We ran DD-PBE0 on HSE06 geometries on the La_Hf–H_i complex in polar orthorhombic hafnium oxide [No. 29] (charge +1, spin 1/2, about C1 symmetry, nucleus: H with 1 O at 0.97 Å, 2 Hf at 2.40 to 2.43 Å and 1 La at 2.87 Å, part of the defect, 3.94 Å from the atom with the most spin) (remark: a lower, rearranged state exists; the electron may be partly the host's own) and found that its A_iso(¹H) is -0.23 MHz, its axial component b of the ¹H hyperfine tensor (with A∥ = a + 2b) is 0.87 MHz and its spin-up minus spin-down electron count in the atom's Voronoi cell is 0.000 electrons.

We ran ωB97M-V/C-PCM//B3LYP-D4 on the aqueous cleavage of the Si-Si bond of Si(OH)3-SiH2F (a cluster model of silicon) by HF2⁻ (3 further explicit waters, etchant at 1 mol/L, associative path) (remark: this method missed its lab check; the change with temperature is unreliable) and found that its decadic logarithm of the Eyring–Polanyi rate per bond in s⁻¹ at 80 °C with etchant at 1 mol dm⁻³ is 3.3.

We ran LDA on Mg-substituted polar orthorhombic HfO2 with Mg on 6.25% of cation sites and 3.12% of the O sites vacant to compensate it ((001) film at -2% biaxial strain, one quasi-random Hf30Mg2O62 cell, single domain, axis 1 the long one and 3 along the polarization as counted from fluorite) (remark: not checked against measurements) and found that its 33 component of the piezoelectric stress tensor e is -0.11 C/m², its 31 component of the piezoelectric stress tensor e is 0.69 C/m², its 32 component of the piezoelectric stress tensor e is -1.14 C/m², its 15 component of the piezoelectric stress tensor e is 0.42 C/m² and its 24 component of the piezoelectric stress tensor e is 1.14 C/m².

When the band of the Ge-Cl stretch of Cl bonded to Ge (one mode per cell) at the reacting site before the step MoO2Cl* → MoO2* + Cl* (earlier: MoO2Cl2 dissociates at its bond to Cl) on clean Ge(100)-p(2×2) with buckled dimers (1.3 nm² cell) is calculated with rev-vdW-DF2, the harmonic frequency ω is 352 cm-1.